First-principles data

Formula, Symmetry, Functional, Result
tungsten tetraboride, P63/mmc, r2SCAN meta-GGA, W 5d projected DOS at the Fermi level (states/eV per W atom) 0.19; B 2p projected DOS at the Fermi level (states/eV per B atom) 0.060
Ti3NiPd2, Cmmm, r2SCAN meta-GGA, Ti 3d projected DOS at the Fermi level (states/eV per Ti atom) 1.25; Ni 3d projected DOS at the Fermi level (states/eV per Ni atom) 0.75; Pd 4d projected DOS at the Fermi level (states/eV per Pd atom) 0.27